Simulation summary

* Ag₃MnSe₄ (1 0 0) surface in I4̄2m, 14.6 Å film: HSE06 hybrid DFT largest local magnetic moment (spin contribution) 3.925 μ_B
* Mn₂O₇Ta₂ (1 1 0) surface in C2/m, 10.5 Å film: r²SCAN+rVV10 (remark: not the ground state) largest local magnetic moment (spin contribution) 4.318 μ_B
* CNaNpO₅ in Pmn2₁: HSE06 hybrid DFT largest local magnetic moment (spin contribution) 1.561 μ_B
* hexagonal gadolinia (0001) surface, 5.8 Å film: DFT (PBEsol) largest local magnetic moment (spin contribution) 6.776 μ_B
* Ni2V2O7 in C2/m: DFT (PBEsol) largest local magnetic moment (spin contribution) 1.485 μ_B
* BaSr2Fe2SnO9 in P-3m1: PBEsol+SOC largest local magnetic moment (spin contribution) 3.097 μ_B, maximum absolute m_orb over all atomic sites 0.016 μ_B
* beta-zinc molybdate, germanium substituting for oxygen (2-fold site), 6.25% Ge: DD-PBE0 (remark: doubtful: differences from other cells or methods may come from unequal k-meshes, smearings or other settings) largest local magnetic moment (spin contribution) 1.148 μ_B
* CuIO₆Sr (112̄0) surface in P312, 5.1 Å film: DFT (PBEsol) largest local magnetic moment (spin contribution) 0.000 μ_B
* Br₆CsMnSc (112̄0) surface in P312, 13.6 Å film: optB88-vdW largest local magnetic moment (spin contribution) 4.496 μ_B
* AgFeI₄ in I4̄: PBEsol+SOC (remark: not the ground state; doubtful: the moment doesn't fit the electron count, so bands are partly filled on this k-mesh) largest local magnetic moment (spin contribution) 3.444 μ_B, maximum absolute m_orb over all atomic sites 0.126 μ_B
* BrHIY, neutral yttrium vacancy defect in a sheet, 36-atom cell: r²SCAN+rVV10 (remark: doubtful: differences from other cells or methods may come from unequal k-meshes, smearings or other settings) largest local magnetic moment (spin contribution) 0.478 μ_B
* V2MnBr6 in C2/m, sheet, 1 layer: rVV10 (remark: not the ground state) largest local magnetic moment (spin contribution) 4.539 μ_B
* MnO₈Pt₃, 2D sheet: DFT (PBEsol) largest local magnetic moment (spin contribution) 2.612 μ_B
* CaCuF5 in C2/c: r2SCAN meta-GGA (remark: not the ground state) largest local magnetic moment (spin contribution) 1.265 μ_B
* BFN (Ba₂FeNbO₆) in Fm3̄m: vdW-DF2 (remark: not the ground state) largest local magnetic moment (spin contribution) 3.940 μ_B
* plutonium tribromide (PuBr₃) in Cmcm: LDA+U largest local magnetic moment (spin contribution) 5.098 μ_B
* Ca3CrN3 in Cmcm, (001) surface, 10.0 Å film: r2SCAN meta-GGA largest local magnetic moment (spin contribution) 0.762 μ_B
* wolframite-type zinc tungstate, phosphorus substituting for zinc, 1 in 8: r2SCAN meta-GGA (remark: doubtful: two programs disagree under PBEsol) largest local magnetic moment (spin contribution) 0.410 μ_B
* BiBrMnS₂ in C2/m: r2SCAN meta-GGA (remark: not the ground state) largest local magnetic moment (spin contribution) 4.546 μ_B
* ClH₄IO₂V in Cm: LDA+U (remark: not the ground state) largest local magnetic moment (spin contribution) 2.601 μ_B
* Sr4RuFe3O12 in P4/mmm, neutral Fe vacancy (site 1 of 3), 40-atom cell: DFT (PBEsol) largest local magnetic moment (spin contribution) 2.451 μ_B
* Br₄Cs₂F₂Ru in I4/mmm: r²SCAN0 largest local magnetic moment (spin contribution) 1.757 μ_B
* MnO₈Sc₂Te in Cmmm, vanadium substituting for tellurium, 1 in 4: r2SCAN meta-GGA largest local magnetic moment (spin contribution) 2.599 μ_B
* LuO₃Y in Cm, nitrogen substituting for oxygen (site 7 of 9), 1 in 18: revPBE0 (remark: doubtful: differences from other cells or methods may come from unequal k-meshes, smearings or other settings) largest local magnetic moment (spin contribution) 0.538 μ_B